| Compound | System | Functional | Remark | BE(C 1s) relative to E_vac of the surface prior to adsorption (single-line experimental calibration) [eV] |
|---|---|---|---|---|
| SiO2(101) (α-cristobalite, single SiOH: 4.9 nm⁻²) | C atom (in C8H21HfN2; bonded to 2 H, N and C; C-N 1.46 Å, C-C 1.53 Å; one of 3 alike) of the adsorbed product of the step O-Hf(NEt2)3* → O-HfH(NEt2)2* + EtN=CHMe (earlier: Hf(NEt2)4 binds at O-H and loses NEt2 as HNEt2), surface coverage 0.61 nm⁻² | HSE06 ΔSCF on r2SCAN+rVV10 geometries | its lab check passed, but had no case like this; the product may have lower forms | 290.59 |